First-principles data

cobalt metal (Co) in P63/mmc, [-12-10] step on the (10-10) surface, unreconstructed, one layer high by RPBE on rescaled PBEsol geometries (remark: the same calculation in r2SCAN+rVV10 missed its lab check) => step formation energy per length (extrapolated to an isolated step from terraces 7.9 to 15.8 Å wide) 106.1 meV/Å